DFT results

monolayer SnS in the SnS-type structure, at +4% strain along the zigzag axis with the other axis held, in a form that is relaxed from a start with the two planes slid opposite ways, and the metals close together between the chalcogens, on the polar form's lattice | DFT (LDA) (remark: not checked against measurements; the polar form is unstable) | energy relative to the polar form 494.27 meV per 4-atom cell
2D SnSiSSe sheet with the SnS prototype structure, Si and S on the upper face and Sn and Se on the lower face, in a form that is relaxed from a start with the two planes slid opposite ways, and the metals close together between the chalcogens, on the polar form's lattice | DFT (r2SCAN) (remark: not checked against measurements; the gap closes away from the polar form, so it's sensitive to the k-mesh) | energy relative to the polar form -228.25 meV per 4-atom cell
two-dimensional SnSe monolayer with the SnS-type lattice, at +4% biaxial strain, in a form that is relaxed from a start with the two planes slid opposite ways, and the metals close together between the chalcogens, on the polar form's lattice | DFT (r2SCAN) (remark: not checked against measurements) | energy relative to the polar form 122.18 meV per 4-atom cell